formula  case  functional  remark  result
bare TiN(100)  MoCl5 adsorbed on a full inhibitor layer of octylphosphonic acid (bound by OctPO3H2 → PC8H18O3* + ½ H2; 5.0 per nm²), less one molecule per cell,, 1.78 nm² cell, gas at 10 Pa  transition-state theory on r2SCAN+rVV10  not checked against measurements; each molecule is taken to wait as the bound ion; the adsorbed precursor is ionized, so this holds only at about one per cell; with estimated vibrations  log10 θeq of the intact molecule at 400 °C, neglecting reactions -2.1
methylated amorphous SiO2 as a model for SiOCH, with 2.8 Si–CH3 nm⁻² and 1.4 OH nm⁻²  reaction O-H* + Co(iPr-amd)2 → O-Co(iPr-amd)* + HiPr-amd (Co(iPr-amd)2 = bis(N,N'-diisopropylacetamidinato)cobalt), in-plane cell area 1.45 nm²  r2SCAN+rVV10  this method missed its lab check on barriers; one patch of a glass that a learned potential made; the slab may have a lower form  surface reaction barrier starting from the adsorbed state 0.20 eV; ETS relative to the separated reactants -0.90 eV
OH-terminated amorphous HfO2 (6.7 OH nm⁻²)  reaction O-H* + Y(MeCp)3 → O-Y(MeCp)2* + MeCpH (Y(MeCp)3 = tris(methylcyclopentadienyl)yttrium) at a full inhibitor layer of butanethiol (bound by BuSH + OH* → C4H9S* + H2O; 3.3 per nm²), at a gas pressure of 10 Pa, in a 1.19 nm² simulation cell  transition-state theory on optB88-vdW//r2SCAN+rVV10  not checked against measurements; a spectator ligand has slipped on or left its metal; a surface atom is drawn up, over an unknown barrier; an unconfirmed saddle; crowded by its periodic images; one patch of a glass that a learned potential made; with estimated vibrations  log k (base 10, k in s⁻¹) for the surface reaction from the adsorbed state at 250 °C -7.3
bare (111) face of copper  reaction Ru(tmm)(CO)3 → Ru(tmm)(CO)2* + CO* (Ru(tmm)(CO)3 = tricarbonyl(trimethylenemethane)ruthenium) at a full inhibitor layer of butanethiol (bound by BuSH → C4H9S* + ½ H2; 6.1 per nm²), at a gas pressure of 10 Pa, in a 1.48 nm² simulation cell  transition-state theory on r2SCAN+rVV10  not checked against measurements; a structure isn't fully relaxed; a surface atom is drawn up, over an unknown barrier; from a constrained structure, not a true saddle; the inhibitors move aside, over an unknown barrier; with estimated vibrations  log₁₀ of the Arrhenius prefactor for the surface reaction starting from the adsorbed state, in s⁻¹, at 250 °C 12.6; log k (base 10, k in s⁻¹) for the surface reaction from the adsorbed state at 250 °C -28.4; log10 of the reaction probability at 250 °C -44.0
bare (110) face of tungsten  reaction SiH(NMe2)3 → Si(NMe2)3* + H* (SiH(NMe2)3 = tris(dimethylamino)silane) at a full inhibitor layer of aniline (bound by aniline → C6H6N* + ½ H2; 2.7 per nm²), in-plane cell area 1.48 nm²  optB88-vdW//r2SCAN+rVV10  not checked against measurements  ETS relative to the separated reactants 0.81 eV; surface reaction barrier starting from the adsorbed state 1.81 eV; adsorbed-product state energy with respect to the isolated reactants -0.94 eV
bare (0001) face of ruthenium  reaction HfCl4 → HfCl3* + Cl* at a full inhibitor layer of isopropanol (bound by iPrOH → C3H7O* + ½ H2; 3.8 per nm²), at a gas pressure of 10 Pa, in a 1.57 nm² simulation cell  transition-state theory on r2SCAN+rVV10  not checked against measurements; from a constrained structure, not a true saddle; the inhibitors move aside, over an unknown barrier; the top may be a constrained point on the way into the layer; with estimated vibrations  activation energy for reaction out of the adsorbed state from the Arrhenius equation at 250 °C 0.22 eV; log₁₀ of the Arrhenius prefactor for the surface reaction starting from the adsorbed state, in s⁻¹, at 250 °C 12.4
Mo(110) surface covered by half a monolayer of oxygen on triply coordinated sites in a (2×1) pattern  MoF6 adsorbed, in-plane cell area 1.12 nm²  transition-state theory on r2SCAN+rVV10  not checked against measurements; includes a rearrangement of the surface  Arrhenius activation energy Ea,des for desorption of the intact molecule, T = 250 °C 2.24 eV; log10(ν_des / s⁻¹) for desorption of the intact molecule at 250 °C 16.1; decadic logarithm of the molecular desorption rate constant in s⁻¹ at 150 °C -10.6; decadic logarithm of the molecular desorption rate constant in s⁻¹ at 250 °C -5.5; decadic logarithm of the molecular desorption rate constant in s⁻¹ at 350 °C -2.0; decadic logarithm of the molecular desorption rate constant in s⁻¹ at 450 °C 0.4